First-principles data

LAK predicts that Te3Se (Im-3m) (remark: doubtful) has a mixing energy relative to Te and Se in the Pm-3m structure of -17.74 meV/atom.
r2SCAN gives TeSe (P4/mmm) (remark: doubtful: the cell and its end members may not have kept one structure) a mixing energy relative to Te and Se in the Pm-3m structure of -25.41 meV/atom.